1. low-cristobalite SiO2 (101) facet terminated by single silanols at 4.9/nm², surface O atom (bonded to H and Si, and to Mg of the adsorbate; 0.2 Å above the adsorbate-free surface's top heavy atom) beside intact adsorbed MgCp2, surface coverage 0.61 nm⁻²: HSE06 ΔSCF on r2SCAN+rVV10 geometries (remark: its lab check passed, but had no case like this; partly dissociated, with a bond stretched by over 18%) oxygen 1s ionisation energy referred to the adsorbate-free surface's vacuum level after calibration against a single measured line 538.82 eV, XPS chemical shift of O 1s from the substrate component 0.87 eV